Computed values

With TASK, we obtain for monoclinic potassium gold copper selenide K₂AuCuSe₂ (space group C2/m, no. 12) a computed lowest direct bandgap of 2.288 eV. Calculations on trigonal magnesium zinc oxide Mg₂ZnO₃ (space group P3m1, no. 156) (at a pressure of 12 GPa) with N12-SX yield a computed lowest direct bandgap of 4.627 eV. With hybrid DFT (HSE06), we obtain for tetragonal In₄PAs₂Sb (space group P-42m, no. 111) a computed lowest direct bandgap of 0.288 eV. Calculations on BeCd4SSe4 (space group Imm2) with SCAN+rVV10 yield a computed lowest direct bandgap of 1.184 eV. Calculations on defect chalcopyrite In₂CdTe₄ (space group I-4, no. 82) with DD-r2SCANH yield a computed lowest direct bandgap of 1.845 eV. When it is measured, the smallest direct gap is 1.25 eV. Calculations on half-Heusler ZnNaSb (space group F-43m, no. 216) with hybrid DFT (HSE06) yield a computed lowest direct bandgap of 0.686 eV and a hole effective mass m_h* harmonically averaged over directions of 0.093 m₀. With hybrid DFT (HSE06), we obtain for tetragonal calcium ruthenium oxide CaRuO₄ (space group I4₁/a, no. 88) (+1% isotropic strain within the (001) plane) a computed lowest direct bandgap of 2.239 eV, a maximum spin magnetic moment on a single atom of 0.948 μB, an E_strain of 1.281 meV atom⁻¹ and an avg. in-plane stress (+ = tension) of 1.547 GPa. Calculations on orthorhombic cesium lithium sulfide CsLiS₂ (space group Imm2, no. 44) with DFT (r2SCAN) (remark: doubtful: it relaxed to a cell whose proportions differ from the given one's by over 8%) yield a computed lowest direct bandgap of 2.120 eV. With HSE12, we obtain for Sn4CdSeTe4 (space group R3m) (on the lattice of Sn4GeSeTe4) a computed lowest direct bandgap of 0.487 eV. With HISS+SOC, we obtain for trigonal Ge₂SSe₃ (space group P-3m1, no. 164) a computed lowest direct bandgap of 0.679 eV. With hybrid DFT (HSE06), we obtain for trigonal gallium aluminum nitride Ga₅AlN₆ (space group P3m1, no. 156) a computed lowest direct bandgap of 3.461 eV. With r2SCAN+rVV10, we obtain for rhombohedral Ti₂SSeTe₂ (space group R3m, no. 160) a computed lowest direct bandgap of 0.793 eV. Calculations on monoclinic AlInAu₂S₂Se₂ (space group C2, no. 5) (-2% isotropic strain within the (010) plane) with hybrid DFT (HSE06) yield a computed lowest direct bandgap of 2.806 eV. Calculations on CsSrF3 (space group R-3c) with hybrid DFT (HSE06) yield a computed lowest direct bandgap of 8.493 eV. With hybrid DFT (HSE06), we obtain for SnGeSi4 (space group P3m1) a computed lowest direct bandgap of 0.859 eV and a hole effective mass m_h* harmonically averaged over directions of 0.178 m₀. With hybrid DFT (HSE06), we obtain for tetragonal YGe₂TaO₈ (space group I-4m2, no. 119) a computed lowest direct bandgap of 5.609 eV and a hole effective mass m_h* harmonically averaged over directions of 2.588 m₀. With revTPSS, we obtain for tetragonal LiAsN₂ (space group I-42d, no. 122) a computed lowest direct bandgap of 3.396 eV. Calculations on W2AlGaS8 (space group Cm) (+6.75% shear strain between [010] and [100]) with TM (remark: doubtful: the gap is so narrow that the bands may be crossed or inverted) yield a computed lowest direct bandgap of 0.480 eV. Calculations on tetragonal cesium potassium sodium selenide CsKNa₂Se₂ (space group P4mm, no. 99) with DD-RSH-CAM yield a computed lowest direct bandgap of 3.734 eV. Calculations on tetragonal magnesium copper phosphide MgCuP (space group P4/nmm, no. 129) with DFT (PBEsol) (remark: doubtful: the gap is so narrow that the bands may be crossed or inverted) yield a computed lowest direct bandgap of 0.393 eV. Calculations on triclinic CsSiS₃ (space group P-1, no. 2) (ε_[100] = +1.5%, uniaxial) with mTASK yield a computed lowest direct bandgap of 4.025 eV. With rVV10, we obtain for Ga2AlB2N5 (space group Imm2) (at 2 GPa) a computed lowest direct bandgap of 2.997 eV. With r2SCAN+rVV10, we obtain for orthorhombic magnesium zirconium oxide MgZrO₃ (space group Imma, no. 74) a computed lowest direct bandgap of 3.675 eV. With N12-SX, we obtain for tetragonal Zn₂MgSSe₂ (space group I-4m2, no. 119) (+2% isotropic strain within the (100) plane) a computed lowest direct bandgap of 2.948 eV. With hybrid DFT (HSE06), we obtain for cubic cesium potassium gold chloride CsK₃AuCl₃ (space group Pm-3m, no. 221) (+1.5% isotropic strain within the (111) plane) a computed lowest direct bandgap of 4.658 eV. Calculations on rhombohedral ZnSiN₂ (space group R3m, no. 160) (at a pressure of 10 GPa) with HSE06+D3(BJ) yield a computed lowest direct bandgap of 2.350 eV. Calculations on tetragonal WBaO₄ (at a pressure of 6 GPa) with optB88-vdW yield a computed lowest direct bandgap of 4.788 eV. With M06-SX, we obtain for MgZn4SeTe4 (space group Imm2) a computed lowest direct bandgap of 2.380 eV. Calculations on cubic AgFr₂AsCl₆ (space group Fm-3m, no. 225) with PBEsol+SOC yield a computed lowest direct bandgap of 2.211 eV. Calculations on tetragonal Sr₂TeF₂ (space group I4/mmm, no. 139) with hybrid DFT (HSE06) yield a computed lowest direct bandgap of 3.493 eV. Calculations on orthorhombic cadmium mercury zinc telluride CdHgZn₂Te₄ (space group Amm2, no. 38) with hybrid DFT (HSE06) yield a computed lowest direct bandgap of 1.212 eV. Calculations on rhombohedral indium aluminum phosphide In₃Al₄P₇ (space group R3m, no. 160) (uniaxial [1-100] strain of +3.6%, laterally clamped) with DFT (LDA) yield a computed lowest direct bandgap of 1.267 eV.